Simulation summary

Formula & Case & Theory & Result \\
\hline
product adduct in the gas-phase ligand-exchange reaction of MoOF$_4$ with SiH(CH$_3$)$_3$ to give MoH(O)F$_3$ and SiF(CH$_3$)$_3$ & 2S+1 = 1 & ωB97X-D3(BJ) & d(Mo–F) for the bond broken by the reaction 2.47 Å; Mayer bond order of the reaction's scissile Mo–F bond 0.15; d(Si–H) for the bond broken by the reaction 3.72 Å; Mayer bond order of the reaction's scissile Si–H bond 0.00; d(Mo–H) for the bond formed by the reaction 1.69 Å; MBO of the Mo–H bond that forms in the reaction 0.92 \\
transition state for conversion of MoO$_2$F$_2$ and HCl into MoO$_2$ClF and HF by homogeneous vapor-phase protonolysis & singlet-state reaction & ωB97X-D3(BJ) & breaking Mo–F bond length 2.04 Å; Mayer bond order of the scissile molybdenum–fluorine bond 0.47; breaking H–Cl bond length 1.45 Å; Mayer bond order of the scissile hydrogen–chlorine bond 0.61; incipient Mo–Cl bond distance 2.60 Å; Mayer bond order between the bond-forming Mo and Cl atoms 0.53 \\
first-order saddle point on the gas-phase ligand-exchange pathway from MoF$_5$ + Si$_2$H$_6$ to MoHF$_4$ + SiH$_3$SiH$_2$F & doublet pathway & ωB97X-V & breaking Mo–F bond length 2.03 Å; Mayer bond order of the scissile molybdenum–fluorine bond 0.43; breaking Si–H bond length 1.76 Å; Mayer bond order of the scissile silicon–hydrogen bond 0.38; incipient Mo–H bond distance 1.82 Å; Mayer bond order between the bond-forming Mo and H atoms 0.57 \\
MoOF$_3$···SiF(NH$_2$)$_3$ product complex formed from MoOF$_4$ and Si(NH$_2$)$_3$ in the gas phase & doublet; second reactant: a molecular model of a K centre, which is a threefold Si with an unpaired electron; surface modeled: silicon nitride & ωB97X-D3(BJ) & d(Mo–F) for the bond broken by the reaction 4.34 Å; Mayer bond order of the reaction's scissile Mo–F bond 0.00; d(Si–F) for the bond formed by the reaction 1.59 Å; MBO of the Si–F bond that forms in the reaction 1.18 \\